Simulation summary

atomic H adsorbed on Mo(110) precovered with 12.5 NH per nm², 1.12 nm² cell / r2SCAN+rVV10//rev-vdW-DF2 (remark: the same calculation in rev-vdW-DF2 missed its lab check on clean surfaces) / formation energy (against H2(g)): -0.48 eV / change in adsorption energy from the clean surface (positive if weaker): 0.33 eV
Ru(OH)/Ru(10-11) adsorption system / optB88-vdW//rev-vdW-DF2 (remark: the same calculation in rev-vdW-DF2 missed its lab check) / formation energy (against Ru(s), H2O(g) and H2(g)): -0.25 eV
F on O's site in amorphous InGaZnO4, at an O site originally bonded to Ga at 1.82 Å, In at 2.10 Å, In at 2.11 Å, Fermi level at the conduction band minimum, against ½F2 and ½O2 / r²SCAN (remark: a learned potential made the glass; not checked against measurements; one site in one model) / formation energy (charge +1): -1.38 eV